Relaxed structures from a DFT study of Co on Al's site at the threading edge (a-type) dislocation in AlN (P63mc)

They can include metastable forms and reference structures, such as a clean host or a free molecule. Learned potentials proposed many of the starting structures, and made any amorphous part.

The defect in the dipole's cell (Al339CoN340, charge +2, net moment 4 μB), relaxed in r2SCAN:
680
Lattice="26.4386 0 -0.0002 1.6211 26.9622 -0.0001 0 0 9.9566" pbc="T T T"
Al 18.106 19.39 0.006
Al 19.932 22.083 0.08
N 8.997 9.068 1.833
N 22.238 16.199 1.836
N 23.577 19.011 1.793
N 22.155 0.145 1.901
N 18.889 0.202 1.903
N 25.448 0.231 1.899
N 2.341 0.407 1.897
N 15.566 0.389 1.9
N 5.667 0.585 1.899
N 12.249 0.581 1.901
N 8.96 0.669 1.901
N 20.548 2.825 1.895
N 23.78 2.822 1.895
N 0.611 2.917 1.896
N 17.3 2.917 1.898
N 3.929 3.087 1.899
N 13.995 3.098 1.9
N 7.291 3.298 1.903
N 10.642 3.309 1.904
N 18.993 5.529 1.892
N 22.174 5.479 1.889
N 25.362 5.51 1.891
N 2.149 5.628 1.897
N 15.784 5.658 1.899
N 5.444 5.843 1.908
N 12.496 5.88 1.909
N 8.998 6.266 1.931
N 20.657 8.192 1.88
N 23.726 8.174 1.879
N 17.612 8.304 1.882
N 26.787 8.257 1.88
N 3.356 8.441 1.879
N 14.626 8.495 1.88
N 6.239 8.728 1.858
N 11.76 8.774 1.856
N 22.204 10.877 1.87
N 25.195 10.918 1.869
N 19.224 10.974 1.874
N 1.705 11.1 1.873
N 16.291 11.179 1.879
N 4.611 11.351 1.871
N 13.387 11.405 1.873
N 7.5 11.617 1.861
N 10.491 11.636 1.861
N 20.742 13.62 1.864
N 23.696 13.568 1.857
N 26.61 13.76 1.867
N 17.845 13.871 1.878
N 3.078 14.005 1.872
N 14.925 14.074 1.877
N 6.002 14.229 1.869
N 8.997 14.316 1.869
N 11.994 14.26 1.871
N 25.095 16.403 1.854
N 19.395 16.558 1.879
N 1.548 16.664 1.871
N 16.464 16.752 1.881
N 4.487 16.87 1.873
N 13.511 16.913 1.878
N 7.484 16.982 1.873
N 10.507 16.996 1.875
N 21.043 19.178 1.859
N 26.372 19.305 1.866
N 18.097 19.408 1.886
N 2.881 19.501 1.875
N 5.913 19.626 1.878
N 15.103 19.561 1.884
N 8.984 19.68 1.88
N 12.057 19.657 1.882
N 24.052 21.735 1.915
N 20.088 21.947 1.883
N 27.371 22.027 1.891
N 16.898 22.142 1.897
N 4.17 22.203 1.888
N 7.369 22.308 1.888
N 10.546 22.334 1.889
N 13.716 22.278 1.892
N 22.123 24.414 1.914
N 25.468 24.485 1.904
N 2.387 24.701 1.896
N 18.75 24.65 1.903
N 15.443 24.842 1.899
N 5.689 24.871 1.894
N 8.949 24.968 1.894
N 12.187 24.959 1.896
Co 22.507 20.509 2.422
Al 18.912 2.018 2.475
Al 22.162 1.962 2.474
Al 25.429 2.037 2.475
Al 2.299 2.198 2.477
Al 15.616 2.189 2.477
Al 5.635 2.381 2.478
Al 12.289 2.384 2.478
Al 8.967 2.477 2.479
Al 20.574 4.626 2.475
Al 23.772 4.623 2.475
Al 0.555 4.71 2.477
Al 17.366 4.717 2.477
Al 3.824 4.87 2.483
Al 14.107 4.887 2.482
Al 7.166 5.072 2.51
Al 10.754 5.095 2.501
Al 19.101 7.326 2.478
Al 22.187 7.274 2.476
Al 25.28 7.305 2.477
Al 1.915 7.418 2.48
Al 16.05 7.452 2.48
Al 4.92 7.607 2.481
Al 13.067 7.642 2.479
Al 7.759 7.899 2.478
Al 10.256 7.924 2.479
Al 20.689 9.982 2.475
Al 23.711 9.962 2.474
Al 26.721 10.049 2.475
Al 17.698 10.102 2.478
Al 3.239 10.242 2.476
Al 14.761 10.301 2.478
Al 6.143 10.514 2.476
Al 11.863 10.555 2.477
Al 9.001 10.773 2.481
Al 22.207 12.651 2.471
Al 25.201 12.694 2.471
Al 19.229 12.758 2.476
Al 1.697 12.895 2.471
Al 16.319 12.983 2.476
Al 4.607 13.145 2.473
Al 13.403 13.197 2.476
Al 7.519 13.375 2.478
Al 10.483 13.392 2.479
Al 23.715 15.318 2.467
Al 20.728 15.38 2.473
Al 26.623 15.542 2.467
Al 17.859 15.67 2.477
Al 3.081 15.799 2.472
Al 14.936 15.868 2.477
Al 6.015 16.006 2.475
Al 11.987 16.036 2.477
Al 8.998 16.089 2.476
Al 22.246 17.903 2.458
Al 25.079 18.162 2.469
Al 19.48 18.355 2.486
Al 1.478 18.454 2.472
Al 16.545 18.543 2.481
Al 4.435 18.655 2.473
Al 13.55 18.698 2.477
Al 7.462 18.764 2.474
Al 10.513 18.778 2.475
Al 25.849 21.031 2.462
Al 18.447 21.173 2.465
Al 2.618 21.271 2.466
Al 15.26 21.344 2.473
Al 5.801 21.408 2.47
Al 12.112 21.442 2.473
Al 8.963 21.464 2.472
Al 23.818 23.585 2.478
Al 20.381 23.693 2.472
Al 27.214 23.808 2.471
Al 17.041 23.932 2.473
Al 4.082 23.986 2.471
Al 7.339 24.095 2.472
Al 10.562 24.124 2.474
Al 13.783 24.068 2.474
Al 22.135 26.263 2.475
Al 25.438 26.312 2.473
Al 2.335 26.492 2.474
Al 18.81 26.452 2.473
Al 15.49 26.64 2.475
Al 5.658 26.662 2.474
Al 8.947 26.764 2.474
Al 12.208 26.757 2.475
N 7.743 7.827 4.343
N 10.272 7.847 4.342
N 9.003 10.739 4.337
N 23.723 15.299 4.338
N 20.709 15.357 4.349
N 22.234 17.868 4.311
N 25.067 18.125 4.326
N 18.908 2.038 4.387
N 22.161 1.98 4.386
N 25.434 2.064 4.385
N 2.305 2.232 4.386
N 15.609 2.22 4.388
N 5.647 2.42 4.392
N 12.281 2.417 4.393
N 8.967 2.507 4.394
N 20.574 4.638 4.38
N 23.773 4.637 4.379
N 0.557 4.731 4.381
N 17.366 4.733 4.383
N 3.831 4.9 4.388
N 14.104 4.912 4.389
N 7.214 5.128 4.4
N 10.726 5.138 4.399
N 19.102 7.324 4.37
N 22.187 7.276 4.369
N 25.28 7.306 4.369
N 1.913 7.414 4.368
N 16.054 7.442 4.37
N 4.913 7.587 4.363
N 13.078 7.618 4.363
N 20.684 9.973 4.363
N 23.713 9.955 4.362
N 26.73 10.036 4.362
N 17.689 10.084 4.366
N 3.252 10.219 4.364
N 14.752 10.275 4.367
N 6.153 10.483 4.357
N 11.856 10.523 4.357
N 22.204 12.64 4.355
N 19.212 12.737 4.361
N 25.214 12.678 4.354
N 1.717 12.871 4.359
N 16.303 12.958 4.367
N 4.626 13.12 4.361
N 13.389 13.172 4.364
N 7.531 13.351 4.353
N 10.476 13.368 4.354
N 26.639 15.517 4.35
N 17.847 15.647 4.368
N 3.094 15.778 4.361
N 14.927 15.848 4.369
N 6.024 15.99 4.36
N 11.981 16.02 4.363
N 9 16.075 4.36
N 19.48 18.332 4.368
N 1.464 18.438 4.361
N 16.552 18.532 4.376
N 4.43 18.646 4.366
N 13.552 18.69 4.372
N 7.461 18.76 4.367
N 10.513 18.773 4.369
N 22.614 20.57 4.351
N 25.807 21.046 4.392
N 18.429 21.177 4.381
N 2.598 21.279 4.383
N 15.265 21.347 4.383
N 5.794 21.417 4.378
N 12.115 21.448 4.379
N 8.962 21.473 4.377
N 23.827 23.607 4.397
N 20.368 23.746 4.388
N 27.206 23.835 4.388
N 4.079 24.01 4.384
N 17.044 23.953 4.392
N 7.34 24.116 4.382
N 10.565 24.142 4.383
N 13.786 24.086 4.386
N 22.132 26.278 4.396
N 25.442 26.341 4.389
N 2.338 26.525 4.386
N 18.804 26.49 4.386
N 5.663 26.695 4.387
N 15.487 26.669 4.389
N 8.951 26.791 4.387
N 12.207 26.783 4.388
Al 5.427 5.844 4.946
Al 12.517 5.877 4.944
Al 8.993 6.277 4.87
Al 23.569 18.931 4.95
Al 18.886 0.237 4.965
Al 22.159 0.177 4.964
Al 25.458 0.269 4.963
Al 2.346 0.44 4.964
Al 15.557 0.426 4.966
Al 5.67 0.609 4.963
Al 12.244 0.604 4.964
Al 8.96 0.684 4.963
Al 20.55 2.847 4.963
Al 23.783 2.846 4.962
Al 0.612 2.944 4.962
Al 17.3 2.941 4.962
Al 3.928 3.112 4.962
Al 13.996 3.122 4.962
Al 7.292 3.32 4.957
Al 10.641 3.328 4.957
Al 19 5.539 4.96
Al 22.175 5.49 4.961
Al 25.358 5.522 4.96
Al 2.136 5.639 4.958
Al 15.799 5.665 4.958
Al 20.659 8.189 4.962
Al 23.725 8.173 4.961
Al 17.617 8.296 4.963
Al 26.783 8.253 4.962
Al 3.348 8.432 4.964
Al 14.636 8.483 4.965
Al 6.238 8.715 4.962
Al 11.761 8.758 4.962
Al 9 9.031 4.965
Al 22.203 10.865 4.963
Al 25.202 10.904 4.962
Al 19.217 10.956 4.965
Al 1.715 11.082 4.962
Al 16.284 11.157 4.964
Al 4.621 11.335 4.963
Al 13.38 11.387 4.965
Al 7.512 11.6 4.966
Al 10.484 11.618 4.966
Al 23.703 13.546 4.962
Al 20.73 13.595 4.965
Al 26.63 13.732 4.959
Al 17.827 13.841 4.965
Al 3.097 13.984 4.961
Al 14.91 14.052 4.966
Al 6.018 14.213 4.963
Al 11.982 14.244 4.966
Al 8.998 14.306 4.964
Al 22.233 16.164 4.958
Al 25.115 16.352 4.957
Al 19.377 16.507 4.97
Al 1.563 16.64 4.962
Al 16.451 16.729 4.971
Al 4.498 16.854 4.964
Al 13.5 16.898 4.969
Al 7.488 16.975 4.965
Al 10.503 16.988 4.966
Al 21.045 19.072 5.002
Al 26.352 19.281 4.97
Al 18.096 19.389 4.989
Al 2.872 19.49 4.968
Al 15.1 19.55 4.975
Al 5.909 19.624 4.966
Al 8.982 19.68 4.966
Al 12.055 19.654 4.968
Al 24.058 21.8 4.953
Al 27.369 22.048 4.968
Al 4.167 22.218 4.966
Al 16.868 22.163 4.979
Al 7.367 22.32 4.965
Al 10.544 22.343 4.966
Al 13.71 22.288 4.969
Al 22.125 24.456 4.975
Al 25.488 24.54 4.967
Al 2.393 24.734 4.965
Al 18.72 24.716 4.976
Al 5.692 24.895 4.964
Al 15.433 24.869 4.969
Al 8.949 24.985 4.964
Al 12.184 24.976 4.965
Al 19.891 22.104 5.084
N 6.239 8.728 6.837
N 11.76 8.774 6.834
N 8.997 9.068 6.811
N 22.204 10.876 6.848
N 25.196 10.916 6.848
N 4.612 11.351 6.85
N 7.501 11.617 6.839
N 10.491 11.636 6.839
N 20.741 13.619 6.843
N 23.696 13.565 6.836
N 26.615 13.751 6.845
N 6.003 14.229 6.847
N 8.997 14.316 6.847
N 11.994 14.259 6.849
N 22.236 16.191 6.81
N 25.11 16.375 6.831
N 23.605 18.973 6.804
N 26.375 19.304 6.847
N 22.155 0.148 6.88
N 18.888 0.206 6.881
N 25.45 0.235 6.878
N 2.342 0.408 6.875
N 15.563 0.396 6.878
N 5.667 0.585 6.877
N 12.248 0.583 6.879
N 8.96 0.669 6.879
N 20.548 2.827 6.873
N 23.78 2.823 6.873
N 0.612 2.918 6.875
N 17.299 2.919 6.876
N 3.929 3.087 6.877
N 13.994 3.1 6.878
N 7.291 3.298 6.881
N 10.641 3.31 6.882
N 18.993 5.529 6.87
N 22.174 5.479 6.867
N 25.362 5.51 6.869
N 2.149 5.628 6.875
N 15.783 5.658 6.877
N 5.444 5.843 6.886
N 12.495 5.881 6.887
N 8.998 6.266 6.91
N 20.657 8.192 6.859
N 23.726 8.174 6.858
N 17.612 8.304 6.861
N 26.787 8.256 6.858
N 3.356 8.44 6.857
N 14.626 8.496 6.858
N 19.224 10.973 6.853
N 1.707 11.097 6.851
N 16.291 11.179 6.857
N 13.387 11.405 6.851
N 17.844 13.871 6.858
N 3.08 14.005 6.85
N 14.925 14.074 6.855
N 19.393 16.558 6.861
N 1.551 16.662 6.85
N 16.463 16.752 6.86
N 4.488 16.87 6.851
N 13.51 16.913 6.856
N 7.485 16.983 6.852
N 10.507 16.996 6.853
N 21.047 19.211 6.853
N 18.092 19.412 6.866
N 2.883 19.501 6.853
N 5.913 19.627 6.856
N 15.101 19.561 6.864
N 8.984 19.68 6.858
N 12.057 19.657 6.86
N 24.015 21.768 6.869
N 20.044 21.98 6.865
N 27.365 22.029 6.873
N 16.886 22.146 6.877
N 4.168 22.203 6.868
N 7.368 22.308 6.866
N 10.545 22.334 6.867
N 13.713 22.279 6.87
N 22.119 24.421 6.894
N 25.472 24.499 6.885
N 2.387 24.702 6.875
N 18.739 24.67 6.883
N 15.44 24.845 6.877
N 5.689 24.871 6.872
N 8.948 24.968 6.873
N 12.186 24.959 6.874
Al 22.206 12.65 7.449
Al 25.202 12.692 7.449
Al 23.717 15.316 7.445
Al 26.63 15.531 7.447
Al 22.247 17.901 7.423
Al 25.081 18.137 7.434
Al 22.617 20.486 7.4
Al 25.826 21.035 7.431
Al 18.443 21.183 7.443
Al 2.613 21.271 7.445
Al 5.8 21.408 7.448
Al 23.826 23.584 7.446
Al 20.366 23.702 7.447
Al 27.211 23.811 7.45
Al 17.039 23.936 7.45
Al 4.081 23.986 7.45
Al 18.912 2.02 7.454
Al 22.161 1.963 7.453
Al 25.43 2.039 7.454
Al 2.299 2.199 7.455
Al 15.614 2.192 7.455
Al 5.635 2.381 7.457
Al 12.289 2.385 7.456
Al 8.967 2.477 7.457
Al 20.574 4.627 7.454
Al 23.772 4.623 7.453
Al 0.555 4.711 7.456
Al 17.366 4.718 7.456
Al 3.824 4.87 7.461
Al 14.107 4.888 7.46
Al 7.166 5.072 7.488
Al 10.753 5.095 7.479
Al 19.101 7.326 7.456
Al 22.187 7.274 7.454
Al 25.28 7.305 7.455
Al 1.915 7.418 7.458
Al 16.05 7.452 7.459
Al 4.92 7.607 7.46
Al 13.067 7.643 7.458
Al 7.759 7.899 7.457
Al 10.257 7.924 7.457
Al 20.689 9.982 7.454
Al 23.711 9.962 7.452
Al 26.721 10.048 7.454
Al 17.698 10.102 7.456
Al 3.24 10.241 7.455
Al 14.761 10.301 7.456
Al 6.143 10.514 7.454
Al 11.863 10.555 7.455
Al 9.001 10.773 7.459
Al 19.229 12.758 7.454
Al 1.7 12.891 7.45
Al 16.319 12.983 7.455
Al 4.608 13.145 7.451
Al 13.403 13.197 7.454
Al 7.52 13.375 7.456
Al 10.483 13.392 7.457
Al 20.727 15.38 7.453
Al 17.86 15.673 7.457
Al 3.084 15.799 7.45
Al 14.936 15.868 7.456
Al 6.016 16.006 7.453
Al 11.987 16.036 7.456
Al 8.999 16.089 7.455
Al 19.497 18.372 7.455
Al 1.478 18.455 7.451
Al 16.547 18.544 7.46
Al 4.435 18.655 7.451
Al 13.55 18.698 7.455
Al 7.462 18.764 7.452
Al 10.513 18.777 7.453
Al 15.256 21.345 7.452
Al 12.11 21.442 7.452
Al 8.963 21.464 7.45
Al 7.339 24.095 7.451
Al 10.562 24.124 7.452
Al 13.782 24.069 7.453
Al 22.134 26.265 7.452
Al 25.44 26.317 7.452
Al 2.335 26.493 7.452
Al 18.806 26.462 7.453
Al 15.489 26.642 7.453
Al 5.658 26.662 7.452
Al 8.947 26.764 7.453
Al 12.207 26.758 7.453
N 19.102 7.324 9.349
N 22.187 7.275 9.348
N 25.28 7.306 9.347
N 1.913 7.414 9.346
N 16.055 7.442 9.348
N 4.913 7.587 9.341
N 13.078 7.618 9.341
N 7.743 7.827 9.322
N 10.272 7.847 9.32
N 20.684 9.973 9.342
N 23.713 9.955 9.34
N 26.73 10.035 9.34
N 17.689 10.084 9.344
N 3.252 10.219 9.343
N 14.752 10.276 9.346
N 6.153 10.483 9.336
N 11.857 10.524 9.335
N 9.003 10.739 9.315
N 22.204 12.639 9.334
N 19.213 12.737 9.339
N 25.214 12.677 9.332
N 1.717 12.87 9.339
N 16.305 12.96 9.346
N 4.626 13.12 9.339
N 13.39 13.173 9.342
N 7.531 13.351 9.331
N 10.477 13.368 9.332
N 23.724 15.297 9.318
N 20.71 15.356 9.329
N 26.639 15.516 9.333
N 17.853 15.653 9.348
N 3.094 15.778 9.34
N 14.929 15.849 9.347
N 6.024 15.99 9.339
N 11.981 16.02 9.341
N 9 16.075 9.339
N 22.237 17.858 9.281
N 25.07 18.12 9.308
N 19.5 18.348 9.35
N 1.465 18.439 9.341
N 4.43 18.646 9.345
N 7.461 18.76 9.346
N 10.514 18.773 9.347
N 22.58 20.551 9.34
N 18.908 2.038 9.366
N 22.162 1.979 9.365
N 25.433 2.062 9.364
N 2.305 2.232 9.365
N 15.61 2.219 9.367
N 5.647 2.419 9.371
N 12.281 2.417 9.372
N 8.968 2.507 9.372
N 20.574 4.638 9.358
N 23.773 4.637 9.357
N 0.557 4.731 9.36
N 17.366 4.732 9.361
N 3.831 4.9 9.367
N 14.104 4.912 9.368
N 7.213 5.128 9.378
N 10.726 5.138 9.377
N 16.557 18.533 9.356
N 13.554 18.69 9.351
N 25.788 21.043 9.367
N 18.438 21.18 9.366
N 2.594 21.279 9.361
N 15.268 21.348 9.363
N 5.793 21.417 9.356
N 12.116 21.448 9.357
N 8.963 21.473 9.355
N 23.821 23.592 9.383
N 20.371 23.746 9.37
N 27.203 23.833 9.367
N 4.078 24.01 9.362
N 17.044 23.954 9.37
N 7.34 24.116 9.361
N 10.565 24.142 9.361
N 13.786 24.086 9.364
N 22.132 26.278 9.375
N 25.44 26.336 9.37
N 2.337 26.524 9.365
N 18.804 26.488 9.369
N 5.663 26.694 9.365
N 15.487 26.668 9.368
N 8.951 26.791 9.366
N 12.207 26.782 9.367
Al 8.993 6.277 9.848
Al 18.887 0.236 9.943
Al 22.159 0.176 9.942
Al 25.456 0.266 9.941
Al 2.345 0.439 9.942
Al 15.558 0.425 9.944
Al 5.669 0.609 9.941
Al 12.245 0.604 9.942
Al 8.96 0.684 9.941
Al 20.55 2.846 9.941
Al 23.783 2.845 9.94
Al 0.612 2.943 9.94
Al 17.3 2.941 9.94
Al 3.927 3.112 9.94
Al 13.996 3.121 9.94
Al 7.292 3.32 9.936
Al 10.641 3.328 9.935
Al 19 5.539 9.939
Al 22.175 5.49 9.939
Al 25.358 5.522 9.938
Al 2.136 5.639 9.936
Al 15.799 5.665 9.936
Al 5.427 5.844 9.925
Al 12.517 5.877 9.922
Al 20.659 8.189 9.94
Al 23.725 8.173 9.94
Al 17.617 8.296 9.942
Al 26.783 8.252 9.94
Al 3.348 8.432 9.943
Al 14.636 8.483 9.943
Al 6.238 8.715 9.94
Al 11.762 8.758 9.94
Al 9 9.031 9.943
Al 22.203 10.864 9.941
Al 25.202 10.903 9.94
Al 19.217 10.957 9.943
Al 1.715 11.082 9.94
Al 16.284 11.159 9.942
Al 4.621 11.335 9.941
Al 13.38 11.388 9.943
Al 7.512 11.6 9.944
Al 10.485 11.618 9.945
Al 23.703 13.546 9.939
Al 20.731 13.595 9.943
Al 26.629 13.732 9.937
Al 17.83 13.845 9.942
Al 3.097 13.984 9.939
Al 14.911 14.053 9.944
Al 6.018 14.213 9.942
Al 11.982 14.244 9.944
Al 8.999 14.306 9.942
Al 22.234 16.167 9.935
Al 25.112 16.357 9.931
Al 19.387 16.521 9.94
Al 1.562 16.64 9.938
Al 16.454 16.73 9.949
Al 4.498 16.854 9.943
Al 13.501 16.898 9.947
Al 7.488 16.975 9.943
Al 10.504 16.988 9.944
Al 23.563 18.958 9.868
Al 21.085 19.126 9.929
Al 26.348 19.281 9.94
Al 2.871 19.49 9.946
Al 5.909 19.624 9.945
Al 8.982 19.68 9.944
Al 12.056 19.653 9.947
Al 24.007 21.768 9.928
Al 27.359 22.044 9.941
Al 4.165 22.217 9.943
Al 7.367 22.319 9.943
Al 10.545 22.343 9.944
Al 13.712 22.287 9.947
Al 22.127 24.455 9.948
Al 25.481 24.528 9.941
Al 2.391 24.732 9.943
Al 5.691 24.894 9.943
Al 15.434 24.868 9.946
Al 8.949 24.985 9.942
Al 12.184 24.975 9.944
Al 15.104 19.55 9.952
Al 16.875 22.164 9.955
Al 18.724 24.709 9.951
